Simulation summary

1. Cs3NaHg2H8 (P-3m1): DFT-r2SCAN conduction-band effective mass 0.47 m₀